Calculated properties

According to HSE06 (CP2K, on relaxed structures, cutoff ry: 1200, mesh: 1, test path: True), the interfacial B jump along Si(III)-O-Si(III) in Si(110)/SiO2 with a charge of +1 (structure E, across site 21, bridge angle 139°) has a migration barrier of 1.57 eV.

At the HSE06 (VASP, on relaxed structures, arrangements: 3, test path: True) level, the Si¹⁺–O–Si³⁺ pathway for silicon migration (across 29, Si–O–Si angle of 144°) in model C of the interface between (110) silicon and SiO2 at +3.2% strain shows a migration barrier of 2.23 eV.